DFT results

DFT (PBEsol) gives ScLaO3 (No. 156) an ε_s of 23.6. In the lab, ScLaO3 (Pnma) shows a static permittivity of 30 (298 K). DFT (PBE) predicts that HfSr2GeO6 (No. 225) has an ε_s of 31.1.